First-principles data

DFT-LDA gives a C-for-N substitution (C_N) (next to 2 Al) in YScAl4N6 [Cm, No. 8] (16.7% C-doped) a total spin magnetic moment of the cell of 0.978 μB and a largest atomic spin magnetic moment of 0.394 μB.

GGA-PBE predicts that a neutral Si-site vacancy (V_Si) in stishovite (silicon dioxide) [P42/mnm, No. 136] (24-atom supercell) (remark: doubtful: the moment doesn't fit the electron count, so bands are partly filled on this k-mesh) has a total spin magnetic moment of the cell of 3.123 μB and a largest atomic spin magnetic moment of 0.449 μB.

GGA-PBEsol gives a Hg-for-Al substitution (Hg_Al) in silver aluminum oxide (AgAlO2) [P63/mmc, No. 194] (+1% equibiaxial strain parallel to (0001), Hg doping level 12.5%) a total spin magnetic moment of the cell of 0.992 μB and a largest atomic spin magnetic moment of 0.200 μB.

PW91 gives a neutral Ba-site vacancy (V_Ba) in tetragonal BTO (40-atom supercell) (remark: doubtful) a total spin magnetic moment of the cell of 0.133 μB and a largest atomic spin magnetic moment of 0.012 μB.

PBE+D3(BJ) gives a Cl-for-S substitution (Cl_S) (6-fold site) in CsSbS2 [P21/c, No. 14] (6.25% Cl-doped) a total spin magnetic moment of the cell of 1 μB and a largest atomic spin magnetic moment of 0.782 μB.

rSCAN gives neutral interstitial N (N_i) in chalcopyrite magnesium silicon nitride [I-42d, No. 122] (32-atom supercell) a total spin magnetic moment of the cell of 1 μB and a largest atomic spin magnetic moment of 0.463 μB.

GGA-PBE predicts that a neutral Ni-site vacancy (V_Ni) in W2Ni3Si Laves phase (36-atom supercell) (remark: doubtful) has a total spin magnetic moment of the cell of 1.039 μB.

GGA-PBE gives a Tl-for-Si substitution (Tl_Si) in SiGe11 [P3m1, No. 156] (substitution level 1/4) (remark: doubtful: the moment doesn't fit the electron count, so bands are partly filled on this k-mesh) a total spin magnetic moment of the cell of 0.666 μB and a largest atomic spin magnetic moment of 0.040 μB.

PBE+D3 predicts that Zn substituting for B in RbBF4 [Cmcm] (1 in 6) has a total spin magnetic moment of the cell of 1 μB and a largest atomic spin magnetic moment of 0.209 μB.

r²SCAN+rVV10 gives a Ge-for-Bi substitution (Ge_Bi) (site 3 of 4) in ordered Bi2Se1.5Te1.5 [Cm, No. 8] (substitution level 1/12) (remark: doubtful: the moment doesn't fit the electron count, so bands are partly filled on this k-mesh) a total spin magnetic moment of the cell of 0.778 μB and a largest atomic spin magnetic moment of 0.086 μB.

r²SCAN predicts that a neutral As-site vacancy (V_As) (site 1 of 4) in ordered GaP0.2As0.8 [Cm, No. 8] (30-atom supercell) (remark: doubtful) has a total spin magnetic moment of the cell of 1.002 μB and a largest atomic spin magnetic moment of 0.127 μB.

GGA-PBEsol predicts that a neutral Zn-site vacancy (V_Zn) in zinc metasilicate (ZnSiO3) [Imm2, No. 44] (30-atom supercell) has a total spin magnetic moment of the cell of 1.946 μB and a largest atomic spin magnetic moment of 0.185 μB.

GGA-PBEsol gives a Ru-for-Re substitution (Ru_Re) (site 2 of 4) in MoRe2Se4 [P1, No. 1] (substitution level 1/8) (remark: doubtful: the moment doesn't fit the electron count, so bands are partly filled on this k-mesh) a total spin magnetic moment of the cell of 0.517 μB and a largest atomic spin magnetic moment of 0.186 μB.

GGA-PBEsol gives a neutral N-site vacancy (V_N) (site 2 of 2) in beta-silicon nitride (28-atom supercell) (remark: doubtful) a total spin magnetic moment of the cell of 0.305 μB and a largest atomic spin magnetic moment of 0.042 μB.

GGA-PBE predicts that a neutral Co-site vacancy (V_Co) in C15 NbCo2 (24-atom supercell) (remark: doubtful) has a total spin magnetic moment of the cell of 0.029 μB and a largest atomic spin magnetic moment of 0.004 μB.

GGA-PBE predicts that Hg substituting for Li in Na2Li2Ba3SrH12 [P-4m2] (1 in 4) (remark: doubtful) has a total spin magnetic moment of the cell of 0.268 μB and a largest atomic spin magnetic moment of 0.014 μB.

GGA-PBE predicts that a neutral Si-site vacancy (V_Si) in zinc silicon nitride (ZnSiN2) [P3m1, No. 156] (36-atom supercell) (remark: doubtful: the moment doesn't fit the electron count, so bands are partly filled on this k-mesh) has a total spin magnetic moment of the cell of 1.351 μB and a largest atomic spin magnetic moment of 0.143 μB.

PBE0 gives Cd substituting for Al (6-fold site) in Sc3YAl2N6 [C2] (1 in 6) (remark: doubtful) a total spin magnetic moment of the cell of 0.250 μB and a largest atomic spin magnetic moment of 0.064 μB.

GGA-PBE gives Ge substituting for Al in wurtzite AlN [P63mc] (under -1.5% of biaxial strain in the (0001) plane, 1 in 18) a total spin magnetic moment of the cell of 0.924 μB and a largest atomic spin magnetic moment of 0.195 μB.

r²SCAN gives a neutral N vacancy (next to 4 Al) in ScAl2N3 [P63mc] (48-atom cell) (remark: doubtful) a total spin magnetic moment of the cell of 0.180 μB and a largest atomic spin magnetic moment of 0.012 μB.

GGA-PBEsol predicts that a neutral Cs-site vacancy (V_Cs) (8-fold site) in Cs3NbO8 [I-42m, No. 121] (48-atom supercell) has a total spin magnetic moment of the cell of 1 μB and a largest atomic spin magnetic moment of 0.061 μB.

r²SCAN+D3(BJ)-ATM predicts that a Si-for-N substitution (Si_N) (site 6 of 6) in In2GaAl3N6 [P3m1, No. 156] (substitution level 1/18) has a total spin magnetic moment of the cell of 1 μB and a largest atomic spin magnetic moment of 0.229 μB.

GGA-PBE predicts that a Ni-for-Mn substitution (Ni_Mn) (site 1 of 2) in SrMn2O4 [C2/c, No. 15] (substitution level 1/8) has a total spin magnetic moment of the cell of 3 μB and a largest atomic spin magnetic moment of 2.969 μB.

TPSS predicts that neutral interstitial N (N_i) in ScInGaN3 [Imm2, No. 44] (in-plane biaxial strain of -2.4%, (001)-oriented ({001} in the tetragonal setting), supercell size 30 atoms) has a total spin magnetic moment of the cell of 1 μB and a largest atomic spin magnetic moment of 0.245 μB.

DFT-LDA predicts that an In-for-W substitution (In_W) (site 2 of 2) in ordered W0.75Mo0.25S2 [P-6m2, No. 187] (substitution level 1/12) (remark: doubtful) has a total spin magnetic moment of the cell of 0.000 μB and a largest atomic spin magnetic moment of 0.000 μB.

HSE03 predicts that a Ge-for-P substitution (Ge_P) in In2PN [P-4m2, No. 115] (substitution level 1/8) (remark: doubtful) has a total spin magnetic moment of the cell of 0.250 μB and a largest atomic spin magnetic moment of 0.044 μB.

GGA-PBE predicts that a neutral Se interstitial in W3MoSe4Te4 [Cm] (24-atom cell) (remark: doubtful: the moment doesn't fit the electron count, so bands are partly filled on this k-mesh) has a total spin magnetic moment of the cell of 0.704 μB and a largest atomic spin magnetic moment of 0.221 μB.

GGA-PBE gives an As-for-Se substitution (As_Se) in Y2CdSe4 [I41/amd, No. 141] (substitution level 1/16) (remark: doubtful) a total spin magnetic moment of the cell of 0.187 μB and a largest atomic spin magnetic moment of 0.053 μB.

PW91 predicts that a Bi-for-Sn substitution (Bi_Sn) (site 3 of 3) in ordered Sn0.5Si0.5C [P3m1, No. 156] (11.1% Bi-doped) has a total spin magnetic moment of the cell of 1 μB and a largest atomic spin magnetic moment of 0.351 μB.

GGA-PBEsol predicts that a neutral O-site vacancy (v_O) (site 6 of 8) in Hf2TiVO8 [Pm, No. 6] (24-atom supercell) has a total spin magnetic moment of the cell of 2 μB and a largest atomic spin magnetic moment of 0.698 μB.

PBEsol+D3 gives a Sb-for-Sn substitution (Sb_Sn) in KRbSn2O3 [R-3m, No. 166] (substitution level 1/8) (remark: doubtful) a total spin magnetic moment of the cell of 0.376 μB and a largest atomic spin magnetic moment of 0.128 μB.

r²SCAN predicts that O substituting for Cl in B2 KCl [Pm-3m] (1 in 16) has a total spin magnetic moment of the cell of 0.998 μB and a largest atomic spin magnetic moment of 0.772 μB.